| Crystal | Case | Method | Remark | Intrinsic coercive field from the maximum slope of the switching path, forward [MV/cm] | Backward intrinsic coercive field (maximum-slope estimate from the switching path) [MV/cm] |
|---|---|---|---|---|---|
| ZrO2:Ti (Pca2₁, Ti on 6.25% of cation sites) | (001) film with ε_xx = ε_yy = 0% in the film plane, one Zr30Ti2O64 SQS supercell, homogeneous reversal, former spacer layers carrying the polarization afterwards and former polar layers acting as spacers | GGA-PBEsol | the same calculation in r2SCAN+rVV10 missed its lab check; real films switch at far lower fields | 9.4 | 9.4 |
| polar orthorhombic (Pca21) HfO2 with Sr on 3.12% of the cation sites and compensating vacancies on 1.56% of the O sites | (111) film at 0% biaxial strain, one quasi-random Hf31SrO63 cell, uniform polarization reversal through the tetragonal structure | r2SCAN meta-GGA | the same calculation in r2SCAN+rVV10 missed its lab check; the tetragonal structure is distorted; real films switch at far lower fields | 19.0 | 11.6 |
| polar orthorhombic (Pca21) HfO2 with Ce on 6.25% of the cation sites | (111) film at +3% biaxial strain, one quasi-random Hf30Ce2O64 cell, uniform polarization reversal through the tetragonal structure | GGA-PBEsol | the same calculation in r2SCAN+rVV10 missed its lab check; the tetragonal structure is distorted; real films switch at far lower fields | 6.7 | 23.6 |
| Mg-substituted polar orthorhombic HfO2 with Mg on 3.12% of cation sites and 1.56% of the O sites vacant to compensate it | (001)-oriented film at +3% epitaxial strain, biaxial, one Hf31MgO63 special quasirandom structure, uniform switching through the Pbcm phase, oxygen ions passing through the cation planes | r2SCAN+rVV10 | this method missed its lab check; real films switch at far lower fields | 16.5 | 16.5 |